r2SCAN+rVV10 run on CsSbTe2 (R-3m) finished: bulk modulus = 29 GPa
r2SCAN run on CoLiRhSb (P4/nmm) finished: bulk modulus = 133 GPa
PBE run on B4CaOs2Ru2 (P-4m2) finished: bulk modulus = 238 GPa
r2SCAN run on AlF6LiNa2 (Fm-3m) finished: bulk modulus = 67 GPa
r2SCAN run on CaCs2O7Ta2 (Imm2) finished: bulk modulus = 59 GPa
r2SCAN run on LuAu2Zn (R-3m) finished: bulk modulus = 100 GPa
PBE run on O3Ti2Zr (P-62m) finished: bulk modulus = 201 GPa
PBE run on La2NiCuZn2 (Pmc21) finished: bulk modulus = 64 GPa